DFT results

r2SCAN meta-GGA run on CaRh3Ga2 (P6/mmm, no. 191) finished: shear modulus = 66.5 GPa, Young's modulus = 172 GPa, Poisson ratio = 0.30, density = 7.91 g/cm³, hydrostatic bulk modulus = 138 GPa, universal anisotropy index = 0.17
r2SCAN+rVV10 shifted to the HSE06 gap run on CuPS4 (C2/c, no. 15) finished: computed onset above band gap = 0.10 eV, onset of direct absorption at 10 per μm = 2.26 eV, direct absorption at 589 nm = 4.3 per μm, efficiency of an ideal solar cell 0.5 μm thick by direct absorption = 24.7 %
r2SCAN meta-GGA run on K4OF2 (Pbam) finished: nearest neighbours (K–O) = 2.54 Å, nearest neighbours (K–F) = 2.71 Å
r2SCAN meta-GGA run on Zr2TiNi2Pd2As4 (Pm, no. 6) (remark: metallic, and in good metals electrons carry most of the heat) finished: bulk over shear modulus = 2.15, longitudinal sound speed = 5.39 km/s, transverse sound speed = 2.89 km/s, mean sound speed = 3.22 km/s, Debye temperature = 376 K, minimum lattice thermal conductivity = 0.95 W/(m K)
r2SCAN meta-GGA run on LaPt2Ga (P6_3/mmc, no. 194) finished: mean Bader charge (La) = 1.65 e, mean Bader charge (Pt) = -1.10 e, mean Bader charge (Ga) = 0.54 e
r2SCAN+U+rVV10 run on VHI4 (C2/c, no. 15) finished: mean Bader basin volume (V) = 11.6 Å³, mean Bader basin volume (H) = 5.4 Å³, mean Bader basin volume (I) = 44.5 Å³
r2SCAN+U run on Ca3Fe6Sn2O16 (Pm, no. 6) finished: elastic constant (C46) = -8.4 GPa
r2SCAN meta-GGA run on Sr2CuO2F (R-3m, no. 166) finished: nearest neighbours (Cu–O) = 1.80 Å, nearest neighbours (Sr–O) = 2.38 Å, nearest neighbours (Sr–F) = 2.78 Å
r2SCAN+rVV10 shifted to the HSE06 gap run on LaMnInTe3 (Cmcm) finished: computed onset above band gap = 0.27 eV, onset of direct absorption at 10 per μm = 2.23 eV, direct absorption at 589 nm = 4.5 per μm, efficiency of an ideal solar cell 0.5 μm thick by direct absorption = 22.9 %
r2SCAN meta-GGA run on Y3Ag3SbS8 (R-3m, no. 166) finished: volume = 22.7 Å³/atom
r2SCAN+rVV10 shifted to the HSE06 gap run on RbKFe2Se4 (C2) finished: computed onset above band gap = 0.24 eV, onset of direct absorption at 10 per μm = 2.63 eV, direct absorption at 589 nm = 0.00 per μm, efficiency of an ideal solar cell 0.5 μm thick by direct absorption = 15.1 %
r2SCAN meta-GGA run on Ta6RhPt5 (Immm, no. 71) finished: computed band gap with spin-orbit coupling = 0.00 eV
r2SCAN+rVV10 run on germanium(IV) selenide (Fdd2, no. 43) finished: bulk modulus = 21 GPa
r2SCAN meta-GGA run on BaMgIn2Ga (I-4m2, no. 119) finished: bulk modulus = 40 GPa
r2SCAN meta-GGA run on Y2FeGa3 (P6_3/mmc, no. 194) finished: mean Bader basin volume (Y) = 16.4 Å³, mean Bader basin volume (Fe) = 17.2 Å³, mean Bader basin volume (Ga) = 20.8 Å³
r2SCAN+rVV10 run on Cs3KZn2Br8 (P-3m1, no. 164) finished: nearest neighbours (Zn–Br) = 2.33 Å, nearest neighbours (K–Br) = 3.07 Å, nearest neighbours (Cs–Br) = 3.45 Å
r2SCAN meta-GGA run on ScNpTiO6 (P4_2nm, no. 102) finished: effective density of valence states at 300 K = 1.8e+21 per cm³, distance to the next valence band of its spin = 0.00 eV, distance to the valence top of the other spin = 1.46 eV
r2SCAN meta-GGA run on CsNaZn3O4 (Cm, no. 8) finished: distance to the next valence band = 0.02 eV
r2SCAN meta-GGA run on Heusler LiRh2Si finished: plasma frequency = 6.74 eV, rms Fermi velocity = 9.45 ×10⁵ m/s, resistivity times mean free path = 10.4 ×10⁻¹⁶ Ω m²
r2SCAN meta-GGA run on Co2RhS4 (Imma) finished: nearest neighbours (Co–S) = 2.25 Å, nearest neighbours (Rh–S) = 2.35 Å
r2SCAN+rVV10 run on BaTe6 (P2_1/m, no. 11) (remark: elastically unstable) finished: elastic constant (C44) = -4.1 GPa, elastic constant (C55) = 11.4 GPa, elastic constant (C66) = 3.6 GPa, elastic constant (C15) = -2.3 GPa, elastic constant (C25) = 1.1 GPa, elastic constant (C35) = 4.6 GPa
r2SCAN+U shifted to the HSE06 gap run on Bi2MgMnO6 (P2_1/c, no. 14) finished: refractive index at long wavelengths = 2.56, electronic permittivity = 6.55, refractive index at 589 nm = 2.72, birefringence at long wavelengths = 0.071, birefringence at 589 nm = 0.091, onset of direct absorption at 1 per μm = 2.77 eV
HSE06 hybrid DFT run on K2UZrS4 (P2/m) finished: computed band gap = 0.00 eV
r2SCAN+rVV10 run on C14H13N3OS (P-1, no. 2) finished: electrons per atom (filled shells, N 2p) = 3.6, band centre from the valence band top (filled shells, N 2p) = -5.28 eV, electrons per atom (filled shells, S 3p) = 4.4, band centre from the valence band top (filled shells, S 3p) = -1.20 eV